Computed values

amorphous form of InGaZnO<sub>4</sub>, Zn atom (neighbours O at 1.97, 1.98, 2.05, 2.25 and 2.29 Å; nearest metal Ga at 2.92 Å), defect-free, quenched sample 4
functional: HSE06 ΔSCF on r2SCAN geometries
remark: not checked against measurements; a learned potential made the glass
Zn 2p chemical shift in binding energy, referenced to the average of all Zn sites in the defect-free film: 0.15 eV